zinc nickel cyanide (ZnNi(CN)4) in P4_2/mcm, no. 132 by r²SCAN -> ρ_calc 2.13 g/cc
Ho5PdBi2 in Pnma, no. 62 by r²SCAN+rVV10 -> abs(CQ) for Bi 138 MHz, highest pure quadrupole resonance frequency of bismuth 21.8 MHz
YbIn2P2 in R-3m, no. 166 by r²SCAN -> CIE 1976 lightness 65, CIE a* 0.00, CIELAB b* -7, CIE 1976 a,b chroma 7
calcium vanadate fluoride (Ca5V3O12F) in P-1, no. 2 by r²SCAN -> electron effective mass mn* (density of states) 21 m0, conduction band effective density of states Nc at 300 K 2.5e+21 cm^-3, E_CB2 − E_CB1 0.00 eV, valence-band hole effective mass 12 m0, m*_DOS,h 9.0 m0, valence band effective density of states Nv at 300 K 6.8e+20 cm^-3
Zr3NiAl2C in Fd-3m by r²SCAN -> average volume of zirconium atoms by Bader partitioning 14.8 Å^3, average volume of nickel atoms by Bader partitioning 22.9 Å^3, average volume of aluminum atoms by Bader partitioning 14.6 Å^3, average volume of carbon atoms by Bader partitioning 14.8 Å^3
ThPuCl6 in R-3, no. 148 by r²SCAN+rVV10 -> shortest Th–Cl bond length 2.70 Å, shortest Pu–Cl bond length 2.83 Å
SrSnSi in C2/m, no. 12 by r²SCAN -> average volume of strontium atoms by Bader partitioning 21.1 Å^3, average volume of tin atoms by Bader partitioning 37.2 Å^3, average volume of silicon atoms by Bader partitioning 28.5 Å^3
potassium hexafluorotantalate(V) (KTaF6) in P4_2/mcm, no. 132 by r²SCAN -> shortest Ta–F bond length 1.90 Å, shortest K–F bond length 2.60 Å
C38H30CuN4O4 in P-1, no. 2 by r²SCAN+rVV10 -> conduction-band effective mass at 8° to the b direction 39 m0
CoPdAs in P4/nmm by r²SCAN -> optical absorption per unit volume of a small spherical particle in water between 400 and 700 nm 15 μm²/μm³, optical absorption per unit volume of a small spherical particle in water between 700 and 1350 nm 4.8 μm²/μm³
K2PtSe2 in Immm by HSE -> theoretical Eg 2.00 eV
K3InSi2O7 in P6_3/mmc, no. 194 by r²SCAN -> energy spacing of the two uppermost valence bands 0.00 eV
Ag6ZnGa5 in C2/m by r²SCAN -> optical absorption per unit volume of a small spherical particle in water between 400 and 700 nm 7.7 μm²/μm³, optical absorption per unit volume of a small spherical particle in water between 700 and 1350 nm 2.3 μm²/μm³
RhZnGa4 in I4/mcm, no. 140 by r²SCAN -> optical absorption per unit volume of a small spherical particle in water between 400 and 700 nm 14 μm²/μm³, optical absorption per unit volume of a small spherical particle in water between 700 and 1350 nm 4.3 μm²/μm³
MnCo5 in P-62m, no. 189 by r²SCAN -> CIE 1976 lightness 85, CIE a* -1, CIELAB b* 3, CIE 1976 a,b chroma 3
Au4Br3Cl in Cmm2, no. 35 by HSE -> theoretical Eg 2.54 eV
Ba2Sr3InGa5 in P-6m2, no. 187 by r²SCAN (remark: metallic, and in good metals electrons carry most of the heat) -> K/μ 1.86, longitudinal wave velocity 3.35 km/s, transverse speed of sound 1.88 km/s, Debye velocity 2.09 km/s, characteristic Debye temperature Θ 201 K, glass limit of κ_lat 0.42 W/m-K
YMnAu4 in P4/mmm by r²SCAN -> atomic volume 18.9 Å³/atom
Na3Ca2NbSe6 in C2/m, no. 12 by r²SCAN+rVV10 -> a-axis hole effective mass 0.50 m0, hole mass along the b-axis 0.57 m0, hole effective mass mh* normal to the (001) plane 2.5 m0
ScRh3Al2 in P-3m1, no. 164 by r²SCAN -> number of 3d electrons per scandium atom in filled states 1.8, normalized first moment of the occupied Sc 3d projected density of states about EF -3.24 eV, number of 4d electrons per rhodium atom in filled states 8.4, normalized first moment of the occupied Rh 4d projected density of states about EF -3.25 eV, number of 3p electrons per aluminum atom in filled states 2.1, normalized first moment of the occupied Al 3p projected density of states about EF -4.06 eV
TiSnS4 in P2/m, no. 10 by HSE -> theoretical minimum direct band gap 1.27 eV, theoretical E_gap with SO coupling 0.43 eV, theoretical spin-orbit-corrected direct band-gap energy 1.26 eV
Cu3Co3Te2O16 in P1, no. 1 by r²SCAN+U -> magnetic polarization J 0.045 T
Rb3BS3 in P2_1/c, no. 14 by r²SCAN+rVV10 -> electron effective mass mn* (density of states) 8.1 m0, conduction band effective density of states Nc at 300 K 5.8e+20 cm^-3, E_CB2 − E_CB1 0.00 eV, valence-band hole effective mass 6.7 m0, m*_DOS,h 9.5 m0, valence band effective density of states Nv at 300 K 7.3e+20 cm^-3
CaAgScS3 in Cmcm by r²SCAN -> distance to the convex hull 125 meV/atom, E_coh per atom 4.62 eV per atom, ρ_calc 3.92 g/cc
Ag2PbInF8 in P-1, no. 2 by r²SCAN -> magnitude of the Ag spin magnetic moment with spin-orbit coupling 0.31 Bohr magnetons, net μ_spin (SOC) 0.97 μB per formula unit
Sr2PdPt3Ga4 in P-4m2 by r²SCAN -> CIE 1976 lightness 83, CIE a* -1, CIELAB b* 9, CIE 1976 a,b chroma 9
Sc2GeS4 in Pnma by r²SCAN -> average volume of scandium atoms by Bader partitioning 10.2 Å^3, average volume of germanium atoms by Bader partitioning 19.0 Å^3, average volume of sulfur atoms by Bader partitioning 27.2 Å^3
V3Mo2Pd in P4/mmm, no. 123 by r²SCAN -> ΔEf -0.12 eV per atom
C6H15N3O10P2 in P21 by r²SCAN+rVV10 -> energy spacing of the two uppermost valence bands 0.00 eV
K3PaGe2Se6 in C2/m, no. 12 by r²SCAN+rVV10 shifted to the HSE06 gap -> refractive index extrapolated to infinite wavelength 2.63, ε_inf 6.94, n(589 nm) 2.90, long-wavelength birefringence 0.376, birefringence at a wavelength of 589 nm 0.558, direct absorption edge (α = 1 μm⁻¹) 2.59 eV
Ba2InGa3 in Fmmm, no. 69 by r²SCAN -> atomic volume 30.8 Å³/atom
TiOCl3 in P2_1, no. 4 by r²SCAN+rVV10 shifted to the HSE06 gap -> refractive index at 589 nm for light polarized almost perpendicular to the bc plane 1.86, index of refraction along b at a wavelength of 589 nm 2.02, RI at 589 nm (3° from the c axis) 2.06